## ordered Cd<sub>0.5</sub>Zn<sub>0.5</sub>SnO<sub>3</sub> in R3
HISS results
remark: doubtful
hole eff. mass (directional harmonic avg.): 2.803 m_0

## CoZr<sub>5</sub> in P4/mmm, sheared by +3% between the [100] and [001] axes
PET-OMat-S (machine-learned potential) results
elastic strain energy: 1.815 meV/atom
shear stress: 0.932 GPa

## GaIr<sub>2</sub>Sc in Fm-3m, +2% biaxial strain parallel to (110)
r²SCAN results
ρ<sub>calc</sub>: 13.49 g/cm^3
average nearest-neighbor distance: 2.677 Å
shortest Ir–neighbor distance in the first coordination shell: 2.674 Å
longest Ir–neighbour distance in the first coordination sphere: 2.751 Å
relative change in the (110) interplanar spacing: -1.565 %

## Cs2AgAuTe2 in P-6m2, -0.5% uniaxial strain along [0001]
GGA-PBEsol results
lowest zone-centre optic mode frequency (negative when imaginary): 31.64 cm⁻¹

## BiCs<sub>2</sub>OF<sub>5</sub> in I4mm
HSE results
computed electronic band gap: 3.89 eV

## β-Nb<sub>2</sub>C
HSE12s results
atomic volume: 13.8 Å3/atom

## GaAgSe<sub>2</sub>O<sub>8</sub> in C2/m, (001) plane strained biaxially by -3%, remaining dimensions unchanged
MACE-MPA-0 (machine-learned potential) results
elastic strain energy: 13.09 meV/atom
average in-plane stress (σ<sub>xx</sub> + σ<sub>yy</sub>)/2 (tensile > 0): -4.910 GPa

## Ti4Si3Pt in Cmmm, on the lattice of Ti4Si3Ge
optB88-vdW results
computed electronic band gap: 0.00 eV

## TaAu<sub>3</sub>S<sub>3</sub>Te in R3m
LDA+SOC results
remark: doubtful: it includes the strain energy of another functional's geometry
formation energy per atom: -0.32 eV atom⁻¹

## Pt<sub>3</sub>YP in I4mm
HSE results
density of states within about 0.2 eV of the Fermi energy: 0.288 states/eV per atom

## Cu<sub>3</sub>W in Pm-3m, lattice parameters set to WRu<sub>3</sub> values
r²SCAN results
density of states within about 0.2 eV of the Fermi energy: 1.046 states/eV per atom
average band velocity magnitude at E<sub>F</sub>: 2.418 10⁵ m/s
DOS spin polarization near E<sub>F</sub>: -61.54 %
maximum spin magnetic moment on a single atom: 1.179 Bohr magnetons
free-carrier plasma energy averaged over all directions: 4.052 eV
direction-averaged resistivity scaling figure of merit (ρ<sub>0λ</sub>): 10.32 10⁻¹⁶ Ω m²

## Al<sub>2</sub>CO in I-42d
SevenNet-0 (machine-learned potential) results
atomic volume: 11.5 Å3/atom

## InGaPAs in Pmm2
GGA-PBEsol results
lowest zone-centre optic mode frequency (negative when imaginary): 43.79 cm⁻¹

## Ni3In2Ge in P6/mmm, -0.8% biaxial strain in the (11-20) plane
PET-MAD-S 1.6 (machine-learned potential) results
atomic volume: 15.9 Å3/atom

## Ir<sub>3</sub>Ru in Pmmm
GGA-PBEsol results
remark: without LO-TO splitting
highest optical phonon frequency at Γ: 215 cm⁻¹

## N<sub>2</sub>Se<sub>3</sub>O in Cc
rVV10 results
remark: doubtful
CBM effective mass: 2.47 m_0

## B<sub>5</sub>N<sub>2</sub>P<sub>2</sub>As in I-4m2
r²SCAN50 results
computed electronic band gap: 3.48 eV

## ScY<sub>3</sub>O in Pm-3m
BEEF-vdW results
formation energy per atom: -1.14 eV atom⁻¹

## MgCaTe<sub>2</sub> in R-3m
WC results
hole eff. mass (directional harmonic avg.): 0.325 m_0

## Al<sub>3</sub>CuLu<sub>2</sub> in Cm
r²SCAN results
Lu-site bond length averaged over the 16 nearest neighbours: 3.238 Å

## Mg3CdAt8 in I-42m
r²SCAN+D3(BJ) results
formation energy per atom: -1.08 eV atom⁻¹

## As4S3O in P1, -1.5% biaxial strain in the (001) plane
HSE06+D3(BJ) results
computed electronic band gap: 1.06 eV

## GaTlRb<sub>2</sub>Se<sub>6</sub> in Cm, lattice parameters set to K<sub>2</sub>TlGaSe<sub>6</sub> values
GGA-PBEsol results
average nearest-neighbor distance: 2.710 Å
first-shell ⟨d⟩ at the Rb site: 3.578 Å

## Y2Pt2Zn in Immm
OFR2 results
remark: doubtful: it includes the strain energy of another functional's geometry
formation energy per atom: -1.06 eV atom⁻¹

## Al<sub>2</sub>GaP<sub>3</sub> in I-4m2, 0.5 GPa
r²SCAN results
dilatation ΔV/V: -0.549 %

## AuAg<sub>2</sub>Hf in I4/mmm
GGA-PBEsol results
second-order elastic constant C<sub>13</sub>: 128.5 GPa
second-order elastic constant C<sub>33</sub>: 171.3 GPa
second-order elastic constant C<sub>44</sub>: 74.71 GPa
ν (Hill average): 0.364
longitudinal sound speed in the polycrystalline material: 3.852 km/s
transverse acoustic velocity v<sub>T</sub> in polycrystalline form: 1.781 km/s

## Zn<sub>3</sub>BeS<sub>4</sub> in Amm2
r²SCAN results
lowest zone-centre optic mode frequency (negative when imaginary): 77.32 cm⁻¹
relative permittivity ε<sub>r</sub> (electronic contribution, averaged over directions): 5.305
n<sub>avg</sub> (long-wavelength limit, mean over directions): 2.303

## Mg2AlNbO6 in Fm-3m
SOGGA results
remark: doubtful
hole eff. mass (directional harmonic avg.): 1.392 m_0

## BiY<sub>2</sub>O<sub>2</sub> in I4/mmm, +4.5% [100] uniaxial strain
GGA-PBEsol results
remark: doubtful
elastic strain energy: 9.862 meV/atom

## SnPbSr<sub>2</sub>O in P4/mmm
GGA-PBEsol results
Voigt–Reuss–Hill shear modulus: 28.58 GPa
Young's modulus (Voigt–Reuss–Hill average): 72.52 GPa
ν (Hill average): 0.269
longitudinal sound speed in the polycrystalline material: 3.672 km/s
transverse acoustic velocity v<sub>T</sub> in polycrystalline form: 2.066 km/s
Debye temperature derived from elastic moduli: 232.1 K

## InGa2PSb2 in Cm
HSE results
computed electronic band gap: 0.46 eV

## ordered AgZnInSe<sub>1.5</sub>S<sub>1.5</sub> in P1
MS2 results
computed electronic band gap: 0.49 eV